Calculated properties

Hf5Ru4Zn (P4/mmm, no. 123), neutral Hf vacancy (V_Hf) (site 1 of 3), 40-atom supercell; BEEF-vdW; density of states within about 0.4 eV of the Fermi level: 0.367 states/eV per atom
AuCuSi (F-43m, no. 216), Pt dopant on a Cu site (Pt_Cu), substituted fraction x = 1/8; AM05; density of states within about 0.4 eV of the Fermi level: 0.372 states/eV per atom
Zr4CuN2 (P2_1/m, no. 11), neutral Zr vacancy (V_Zr) (3-fold site), 28-atom supercell; HSE06; density of states within about 0.4 eV of the Fermi level: 0.416 states/eV per atom
CaPd2Sn (P6_3/mmc, no. 194), neutral Ca vacancy (V_Ca), 32-atom supercell; r2SCAN; density of states within about 0.4 eV of the Fermi level: 0.472 states/eV per atom
Sc12ZrIn3 (P4/mmm, no. 123), Sn dopant on an In site (Sn_In) (site 2 of 2), substituted fraction x = 1/6; LDA; density of states within about 0.4 eV of the Fermi level: 1.434 states/eV per atom
MgPtCu4 (F-43m), Ag substituting for Mg, 1 in 4; HSE06; density of states within about 0.4 eV of the Fermi level: 0.272 states/eV per atom
Ag2AlTe3 (Cc, no. 9), neutral Al vacancy (V_Al), 36-atom supercell; PBEsol; density of states within about 0.4 eV of the Fermi level: 0.539 states/eV per atom
V6MoGe (Pm-3, no. 200); r2SCAN; density of states within about 0.4 eV of the Fermi level: 0.878 states/eV per atom
Ti2FeIr2PdAl2 (P-4m2), neutral Ti-on-Ir antisite (14-fold site), 32-atom cell; r2SCAN (remark: doubtful); density of states within about 0.4 eV of the Fermi level: 0.423 states/eV per atom; spin polarisation near the Fermi level: 9.59 %; net spin moment of the cell: 3.762 μB; largest spin moment on one atom: 1.975 μB
Ti2ZnN MAX phase, Mo dopant on a Zn site (Mo_Zn), substituted fraction x = 1/8; r2SCAN; density of states within about 0.4 eV of the Fermi level: 0.590 states/eV per atom
ZrNbSn2S8 (Pm, no. 6); rVV10; density of states within about 0.4 eV of the Fermi level: 0.231 states/eV per atom
Ru2CoCu2Al5 (P4mm, no. 99), neutral Al on the Ru site (Al_Ru) (next to 8 Al, 1 Co and 5 Ru), 40-atom supercell; LDA; density of states within about 0.4 eV of the Fermi level: 0.326 states/eV per atom; net spin moment of the cell: 0.004 μB; largest spin moment on one atom: 0.003 μB
Ca2Pd6Sn (P-3, no. 147), neutral O interstitial (O_i), 27-atom supercell; r²SCAN+D3(BJ)-ATM; density of states within about 0.4 eV of the Fermi level: 0.394 states/eV per atom
Al4Hf2NbC6 (R-3m, no. 166), Zr dopant on a Hf site (Zr_Hf), substituted fraction x = 1/8; r2SCAN; density of states within about 0.4 eV of the Fermi level: 0.175 states/eV per atom
HfCoNi4 (F-43m, no. 216), Cu dopant on a Ni site (Cu_Ni), substituted fraction x = 1/16; r2SCAN; density of states within about 0.4 eV of the Fermi level: 0.749 states/eV per atom; spin polarisation near the Fermi level: -36.83 %; net spin moment of the cell: 9.638 μB; largest spin moment on one atom: 1.826 μB
Nb2TiSe6, P dopant on a Se site (P_Se) (next to 1 Nb and 2 Ti) in a sheet, substituted fraction x = 1/18; PBEsol; density of states within about 0.4 eV of the Fermi level: 0.489 states/eV per atom
YPt2Cu (P4/mmm), neutral Pt vacancy, 32-atom cell; HSE06 (remark: doubtful); density of states within about 0.4 eV of the Fermi level: 0.171 states/eV per atom
MgY2CoC (P4/mmm, no. 123), Pd dopant on a Co site (Pd_Co), substituted fraction x = 1/6; HSE06; density of states within about 0.4 eV of the Fermi level: 0.453 states/eV per atom
Ta7In (Cmmm, no. 65), Hg dopant on an In site (Hg_In), 25% Hg-doped; optPBE-vdW; density of states within about 0.4 eV of the Fermi level: 0.845 states/eV per atom
Cu2GeS3 (Imm2, no. 44); r²SCAN+D3(BJ)-ATM; density of states within about 0.4 eV of the Fermi level: 0.108 states/eV per atom
Mg6VCrO8 (P4/mmm, no. 123), neutral O vacancy (Vac_O) (next to 2 Cr and 4 Mg), 32-atom supercell; r²SCAN+rVV10; density of states within about 0.4 eV of the Fermi level: 0.046 states/eV per atom; spin polarisation near the Fermi level: 95.44 %; net spin moment of the cell: 2 μB; largest spin moment on one atom: 3.322 μB
Ba2Pd5B4 (C2/m, no. 12), S dopant on a B site (S_B) (9-fold site), substituted fraction x = 1/12; r2SCAN; density of states within about 0.4 eV of the Fermi level: 0.274 states/eV per atom
Hf2SnS5Te (P3m1), neutral Hf vacancy (3-fold site), 36-atom cell; r²SCAN+D3(BJ); density of states within about 0.4 eV of the Fermi level: 0.116 states/eV per atom
Sn3Ge8Si (Pmm2), neutral Sn vacancy (next to 4 Ge), 24-atom cell; PBEsol; density of states within about 0.4 eV of the Fermi level: 0.277 states/eV per atom
W2RuNi (P4/mmm, no. 123), Cu dopant on a Ni site (Cu_Ni), substituted fraction x = 1/8; HSE06 (remark: doubtful: the average over energy may be far from the value at the Fermi level itself, and can even change the other way); density of states within about 0.4 eV of the Fermi level: 0.405 states/eV per atom
Pt2Al (Pnma, no. 62), Pd dopant on a Pt site (Pd_Pt) (site 2 of 2), 12.5% Pd-doped; BLYP; density of states within about 0.4 eV of the Fermi level: 0.351 states/eV per atom
RhCu2In (P4/mmm, no. 123), Hg dopant on an In site (Hg_In), substituted fraction x = 1/8; LDA; density of states within about 0.4 eV of the Fermi level: 0.305 states/eV per atom
Ge3SiC (C2/m, no. 12), B dopant on a C site (B_C), substituted fraction x = 1/6; HSE06; density of states within about 0.4 eV of the Fermi level: 0.100 states/eV per atom
TiCo (Pm-3m), Pd substituting for Co, 1 in 16; PBEsol; density of states within about 0.4 eV of the Fermi level: 1.163 states/eV per atom; spin polarisation near the Fermi level: 9.55 %; largest spin moment on one atom: 0.789 μB
Ba2HfNbO6 (I4/mmm), P substituting for O, 1 in 18; HSE06; density of states within about 0.4 eV of the Fermi level: 0.170 states/eV per atom
Hf4Zr3C2N5 (Cm, no. 8); r²SCAN+D3(BJ); density of states within about 0.4 eV of the Fermi level: 0.263 states/eV per atom
Zr3Ti5Si8 (Pm, no. 6); v2-sregTM; density of states within about 0.4 eV of the Fermi level: 0.378 states/eV per atom